[DFT-PBEsol] Hf5Nb4C6 (No. 1): mean separation ⟨d⟩ between niobium and its 3 closest neighbors = 2.187 Å